| crystal | symmetry | system | theory | p-projected spin magnetization within the atom's PAW sphere [electrons] |
|---|---|---|---|---|
| alpha-quartz SiO2 | P3221 | interstitial H next to interstitial O, charge 0, spin 1/2, about C1 symmetry, nucleus: O with 2 Si at 1.64 to 1.68 Å, 2.08 Å from the atom with the most spin | HSE06 | 0.218 |